DFT results

At the HSE06@PBE level, orthorhombic-I HfO2 in Pbca (-0.8% biaxial strain in the (100) plane) shows a calculated band gap of 5.93 eV. Experimentally, unstrained HfO2 (phase not stated) has a band gap of 5.65 eV (indirect).
According to PBEsol, tetragonal Ba2TaOsO6 in P4/mmm has a calculated band gap of 0.00 eV.
According to PW91, tetragonal bismuth oxyselenide in I4/mmm (-2.4% uniaxial deformation along [001], cell otherwise fixed) has a calculated band gap of 0.51 eV.
At the PBE level, tetragonal In2GaPAs2 in I-4m2 shows a calculated band gap of 0.00 eV.
According to r2SCAN, NiAs-type CrTe in P63/mmc (-3% biaxial strain in the (0001) plane, other dimensions held) has a calculated band gap of 0.00 eV. As measured, unstrained CrTe (B8_1 (NiAs type), P63/mmc) has a band gap of 0 eV (metallic, no gap).
According to LDA (VWN), tetragonal AlBN2 in P-4m2 (-3.6% (001) biaxial strain) has a calculated band gap of 2.90 eV.
According to LDA, moissanite-6H (silicon carbide) (+2.4% biaxial (11-20) strain at constant perpendicular cell length) has a calculated band gap of 1.87 eV. In experiments on unstrained SiC (6H, P63mc), the band gap is 2.86 eV (298 K, indirect).
At the PBE0@PBE level, hexagonal YNbN2S in P-6m2 (+1% uniaxial deformation along [0001], cell otherwise fixed) shows a calculated band gap of 1.76 eV.
At the HSE06@PBE level, orthorhombic In4P3As in Amm2 shows a calculated band gap of 1.02 eV.
At the HSEsol level, KYOS in Pmm2 shows a calculated band gap of 2.55 eV.
According to AM05, tetragonal ZnGa6SiN8 in P-42m (under +2.4% shear between [110] and [001]) has a calculated band gap of 1.80 eV.
At the HSE06@PBE level, monoclinic Sn2GeSiO8 in C2 (+1.5% (100) biaxial strain) shows a calculated band gap of 4.43 eV.
At the PBE0 level, rhombohedral rubidium hexafluoroarsenate in R-3 shows a calculated band gap of 8.08 eV.
At the PBE level, monoclinic ScGaSi2O7 in C2 (keeping the ScInSi2O7 lattice) shows a calculated band gap of 3.19 eV.
At the HSE06 level, K2TaNbO6 in P4/mmm (+3% uniaxial strain along [100]) shows a calculated band gap of 2.88 eV. Experimentally, unstrained KTa0.5Nb0.5O3 (alloy) has a band gap of 3.6 eV.
According to r2SCAN, SrPbY4O8 in Amm2 (on the lattice of SrPbLa4O8) has a calculated band gap of 3.20 eV.